DFT results

formula  space group  method  bulk modulus B [GPa]
Hf2ZrTaW4Si4  Amm2  r²SCAN  217
B5P2As2Sb  R3m  GFN1-xTB (tight binding)  151
Fe2RhCo2NiGa2  P-4m2, no. 115  GGA-PBEsol  201
Cs2Te5  C2/m, no. 12  GGA-PBEsol  19
La2FeIr4Sn3  P-4m2, no. 115  PET-OMat-S (machine-learned potential)  124
Ni3Sb  P6_3/mmc, no. 194  MACE-MPA-0 (machine-learned potential)  157
ZrSSe  Pmn2_1, no. 31  r2SCAN+D3(BJ)  35
TiSe  P-6m2  GGA-PBEsol  130